Computed values

PET-OMat-S (machine-learned potential) run on LaRh4Sn6 [I-42m] finished: formation enthalpy = -0.6 eV atom⁻¹
PBEsol run on Pb5SSe2Te2 [I4mm] finished: formation enthalpy = -0.4 eV atom⁻¹
SCAN+rVV10 run on Pd6Sb2P [P-62m] (remark: doubtful: it includes the strain energy of another functional's geometry) finished: formation enthalpy = -0.4 eV atom⁻¹
HSE06 run on HgSSe2Zn2 [Imm2] finished: formation enthalpy = -0.7 eV atom⁻¹
LDA run on Ta2S [P4/nmm] (remark: doubtful: it includes the strain energy of another functional's geometry) finished: formation enthalpy = -0.7 eV atom⁻¹
LDA run on CdSTe3Zn3 [R3m] (remark: doubtful: it includes the strain energy of another functional's geometry) finished: formation enthalpy = -0.4 eV atom⁻¹
vdW-DF3-opt2 run on Ca10N4SSe3 [P1] finished: formation enthalpy = -1.5 eV atom⁻¹
PBEsol run on CuNaO16P6 [C2/m] finished: formation enthalpy = -2.0 eV atom⁻¹
SOGGA run on Au8In [I4/mmm] finished: formation enthalpy = -0.1 eV atom⁻¹
HSE06 run on Cl2MnO2Sn2 [C2/m] (remark: not the ground state; doubtful: it includes the strain energy of another functional's geometry) finished: formation enthalpy = -1.4 eV atom⁻¹
SCAN+rVV10 run on Nb6Si3S3TeSe2 [P31m] (remark: doubtful: it includes the strain energy of another functional's geometry) finished: formation enthalpy = -0.6 eV atom⁻¹
PET-MAD-S 1.6 (machine-learned potential) run on Ag3In [Pmmn] finished: formation enthalpy = -0.1 eV atom⁻¹
LDA run on Nb2ReSe8W [Cm] (remark: doubtful: it includes the strain energy of another functional's geometry) finished: formation enthalpy = -0.7 eV atom⁻¹
PET-OMat-S (machine-learned potential) run on ZrV3Co2 [Fmm2] finished: formation enthalpy = 0.0 eV atom⁻¹
r2SCAN run on AgHfZr [P4/nmm] finished: formation enthalpy = 0.0 eV atom⁻¹
HSE06 run on Hf6In5Sb [Cmmm] (remark: doubtful: it includes the strain energy of another functional's geometry) finished: formation enthalpy = -0.2 eV atom⁻¹
SCAN run on Al4Co2Ir [Cmmm] (remark: doubtful: it includes the strain energy of another functional's geometry) finished: formation enthalpy = -0.7 eV atom⁻¹
LDA run on CaSSeY [R3m] (remark: doubtful: it includes the strain energy of another functional's geometry) finished: formation enthalpy = -2.1 eV atom⁻¹
PBEsol run on HfZr2 [P6/mmm] finished: formation enthalpy = 0.0 eV atom⁻¹
GAM run on Ge2Ni [Fm-3m] (remark: doubtful: it includes the strain energy of another functional's geometry) finished: formation enthalpy = -0.1 eV atom⁻¹
r2SCAN run on AtFr [Pm-3m] finished: formation enthalpy = -1.8 eV atom⁻¹
PBEsol run on Co6NbNi6TaW2 [Imm2] finished: formation enthalpy = -0.2 eV atom⁻¹
PET-OMat-S (machine-learned potential) run on CaPd4Ge2 [P42/mnm] finished: formation enthalpy = -0.7 eV atom⁻¹
PBEsol run on BaRa2Al3Si3H3 [R3] finished: formation enthalpy = -0.4 eV atom⁻¹